W3NbGe2Si6 in No. 12 by DFT-PBE -> electronic DOS in a window of about ±0.4 eV centered on the Fermi energy 0.240 states/eV per atom
Ru2FeV in No. 225 by DFT-PBE -> electronic DOS in a window of about ±0.2 eV centered on the Fermi energy 0.865 states/eV per atom, ⟨vF⟩ 2.999 10⁵ m/s, near-EF spin polarization -9.47 %, highest spin moment of any atom 3.018 μ_B
Cr3GaO in No. 221, on the lattice of Cr3GaN by DFT-PBEsol -> highest spin moment of any atom 0.000 μ_B, Hill-averaged Poisson ratio 0.288, polycrystalline longitudinal sound velocity 7.478 km s⁻¹, transverse wave speed cT in a polycrystalline solid 4.083 km s⁻¹, Debye temperature ΘD from the average sound velocity 613.7 K
In2Al4PAs5 in P3m1, +3.6% shear strain between [1-100] and [11-20] by PET-OMat-S (machine-learned potential) -> energy relative to the unstrained structure 1.850 meV atom⁻¹, tangential stress 0.804 GPa
B1 lead telluride by MS2 -> Hill-averaged Poisson ratio 0.246, polycrystalline longitudinal sound velocity 3.131 km s⁻¹, transverse wave speed cT in a polycrystalline solid 1.818 km s⁻¹, Debye temperature ΘD from the average sound velocity 186.4 K [lab value: Poisson's ratio 0.26, longitudinal speed of sound 2910 m/s (300 K, ultrasonic pulse-echo), transverse speed of sound 1600 m/s (NaCl type), Debye temperature 130 K (rock salt, 300 K)]
CsInS3 in No. 14 by DFT-PBEsol -> ρ 3.493 g/cm³, mean distance to the closest neighbouring atom 2.508 Å, a-axis length 7.871 Å, unit-cell parameter b 11.78 Å, lattice parameter c 7.058 Å, lattice angle β of the conventional cell 92.21 °
HfZrN2 in No. 156 by DFT (r2SCAN) -> electronic DOS in a window of about ±0.4 eV centered on the Fermi energy 0.239 states/eV per atom
cubic potassium hexabromoplatinate(IV) by GW (G₀W₀@PBEsol) -> calculated direct band gap 2.902 eV